Simulation summary

F2 O6 P2 Sn1 in No. 147, two-dimensional crystal, 1L nanosheet by DFT-LDA (remark: doubtful: it includes the strain energy of another functional's geometry) => E_form -2.5 eV atom⁻¹
Ga2 Pd2 Pt1 Rh1 in No. 26 by DFT (PBEsol) => E_form -0.6 eV atom⁻¹
Ag2 Cu1 P1 S4 in No. 82 by DFT (r2SCAN) => E_form -0.3 eV atom⁻¹
Al1 Cr1 Mo1 V3 in No. 139 by DFT (PBEsol) => E_form -0.1 eV atom⁻¹